La4Pd2Ag5 in No. 10, (001)-oriented surface, 8.9 Å film; vdW-DF-cx; density of states within about 0.2 eV of the Fermi level: 0.818 states/eV per atom
ZrSn4S7Se3 in No. 156, neutral interstitial S, 45-atom cell; r2SCAN+D3(BJ); largest shift of a host atom: 1.006 Å
RbNiInCl6 in No. 149, neutral interstitial In, 27-atom cell, from the pure elements; r2SCAN+rVV10 (remark: doubtful: it includes the strain energy of another functional's geometry); defect formation energy: 1.00 eV
Pb7Se3Te4 in P1, neutral Te vacancy (site 3 of 4), 42-atom cell, from the pure elements; vdW-DF3-opt1 (remark: doubtful: it includes the strain energy of another functional's geometry); defect formation energy: 2.27 eV